Calculated properties

formula & case & theory & remark & Arrhenius activation energy referenced to the adsorbed state at 250 °C [eV] & log10 of the first-order rate constant for reaction of the adsorbed species, in s⁻¹, at 250 °C & log10(k_rev/s⁻¹) at 250 °C & log10 of the reactive uptake coefficient at 250 °C \\
\hline
amorphous HfO2 with 6.7 OH/nm² & reaction [C4H9O3P]H* + Hf(MeCp)2Me(OMe) → [C4H9O3P]Hf(MeCp)2(OMe)* + CH4 (Hf(MeCp)2Me(OMe) = methoxo(methyl)bis(methylcyclopentadienyl)hafnium) at a full inhibitor layer of butylphosphonic acid (bound by BuPO3H2 + OH* → PC4H10O3* + H2O; 3.3 per nm²), less one molecule per cell,, 1.19 nm² cell, gas at 10 Pa & transition-state theory on HSE06-D3(BJ)//r2SCAN+rVV10 & not checked against measurements; an unconfirmed saddle; one patch of a glass that a learned potential made; with estimated vibrations & 1.27 & 1.2 & -5.8 & -5.2 \\